DFT results

Calculations on a (0 0 1) slab of HfCu (P4/nmm, no. 129) with RPBE (remark: on (001), next to Cu and Hf) yield a RPBE dissociative adsorption energy of O$_2$ (adjacent fragments) of -6.57 eV.